1. SnCoAc2O6 (space group C2/m), Al-for-Co substitution (AlCo), 1 in 4: DFT (r2SCAN) (remark: not the ground state) a 9.976 Å, b lattice parameter 5.698 Å, cell length c 5.811 Å, average bond length at the dopant site (6 nearest neighbors) 1.960 Å, atomic volume change ΔΩ/Ω_0 -1.040 %
2. Ni3CaSi2 (space group P6/mmm), Zr-for-Ca substitution (ZrCa), 1 in 6: r2SCAN+rVV10 DOS near E_F (about ±0.4 eV) 0.549 states/eV per atom
3. TaTi2Si6 (space group C222), neutral missing Si atom (VSi) (10-fold site), 36-atom cell, from the pure elements: DFT (r2SCAN) energy of formation 2.8 eV
4. TiS3 (space group P2_1/m), Co-for-Ti substitution (CoTi), 12.5% Co: HISS cell spin magnetic moment 1 μB
5. MoW, (111)-cut slab, about 7 Å thick: DFT (r2SCAN) vacuum work function 4.2 eV
6. Ag3TeS3 (space group P2_1/m), neutral Te antisite on the Ag site (TeAg) (5-fold site), 28-atom cell, from the pure elements: hybrid DFT (HSE06) (remark: doubtful: it includes the strain energy of another functional's geometry) energy of formation 1.3 eV
7. MgBa2B2S6 (space group C2/m), (100) slab, 9.9 Å film: HISS+SOC ionisation energy 5.2 eV
8. Cd4AsSe2I (space group I-42m), (100) slab, 9.3 Å film: hybrid DFT (HSE06) mean nearest-neighbour distance 2.582 Å, film thickness measured between the outermost atomic centers 7.287 Å, minimum distance between any two atoms 2.458 Å
9. SnSr2O4 (space group P4_2/ncm), Na-for-Sn substitution (NaSn), 1 in 4: PBEsol+SOC cell spin magnetic moment 3.004 μB, largest on-site spin moment 0.516 μB, maximum magnitude of the site-projected orbital moment 0.007 μB
10. Ga2AuMg2 (space group C2/m): DFT (r2SCAN) a 9.874 Å, b lattice parameter 3.610 Å, cell length c 11.16 Å
11. Al2CuPSe2 (space group F222): DFT-PBEsol (remark: doubtful: it relaxed to a cell whose proportions differ from the given one's by over 8%) hole effective mass (harmonic mean over directions) 0.409 m0, Hill shear modulus 32.57 GPa, Young's modulus (Voigt–Reuss–Hill average) 85.74 GPa, second-order elastic constant C11 131.8 GPa, second-order elastic constant C12 40.19 GPa, second-order elastic constant C13 62.86 GPa
12. NbRuCo4 (space group F-43m), Al substituting for Co, 1 in 16: DFT (r2SCAN) DOS near E_F (about ±0.4 eV) 0.923 states/eV per atom, degree of spin polarisation around E_F -48.36 %, cell spin magnetic moment 27.69 μB, largest on-site spin moment 1.898 μB